DFT results

| Formula | Symmetry | System | Method | WF [eV] |
|---|---|---|---|---|
| titanium diantimonide | I4/mcm | (101) face, film 4.4 angstroms in thickness | r²SCAN | 4.60 |
| bismuth antimonide | P2/c | (001) face, film 6.4 angstroms in thickness | GGA-PBEsol | 3.80 |